{"compound": "wurtzite GaN", "space_group": "P63mc", "system": "Mn on Ga's site next to a vacancy of Ga, charge +1, spin 2, about C1 symmetry, nucleus: Ga with 4 N at 1.92 to 1.95 Å, 5.57 Å from the atom with the most spin", "method": "PBEsol on HSE06 geometries", "remark": "a state with opposed spins is lower; the ground state is unsure", "e²qQ/h for ⁶⁹Ga [MHz]": 11.0, "N↑ − N↓ in the atom's Voronoi cell [electrons]": -0.002}